DFT results

clinopyroxene SrCoGe2O6, at 600 K | r²SCAN+U | frequency below which phonons contribute 50% of κ_L 58 1/cm | frequency below which phonons contribute 90% of κ_L 197 1/cm
BaSm2O4 [Pnma] | DFT-r2SCAN | shortest Sm–O distance 2.30 Å | shortest Ba–O distance 2.75 Å
orthorhombic TiP2S6 [No. 43], p-type carriers | HSE06 + spin-orbit coupling | Seebeck coefficient at 600 K and a carrier concentration of 1e+18 cm⁻³ 729 μV/K | Seebeck coefficient at 600 K and a carrier concentration of 1e+19 cm⁻³ 530 μV/K | Seebeck coefficient at 600 K and a carrier concentration of 1e+20 cm⁻³ 332 μV/K | Seebeck coefficient at 600 K and a carrier concentration of 1e+21 cm⁻³ 134 μV/K
In7AlAs8 [F-43m] | r²SCAN+rVV10 | In root mean square displacement (1D RMSD) at 298 K 0.112 Å | Al root mean square displacement (1D RMSD) at 298 K 0.103 Å | As root mean square displacement (1D RMSD) at 298 K 0.102 Å
orthorhombic BaSi2B2O8 [No. 62] | DFT-r2SCAN | convex hull distance ΔE_hull 0.0 meV/atom | cohesive energy per atom 6.57 eV/atom | ρ_calc 3.75 g/cm³
trigonal Sc2TeO6 [No. 150] | DFT-r2SCAN | calculated bandgap 3.72 eV
BaYAgTeSe2 [Cmcm], holes | HSE06 + spin-orbit coupling | (S²σ/τ)_max at T = 300 K 4.2 ×10¹⁰ W/(m K² s) | (S²σ/τ)_max at T = 600 K 11 ×10¹⁰ W/(m K² s) | (S²σ/τ)_max at T = 900 K 19 ×10¹⁰ W/(m K² s)
orthorhombic Cs2Hg3Se4 [No. 72] | r²SCAN+rVV10 | Cs-projected ⟨ω_ph⟩ 53 1/cm | Hg-projected ⟨ω_ph⟩ 64 1/cm | Se-projected ⟨ω_ph⟩ 124 1/cm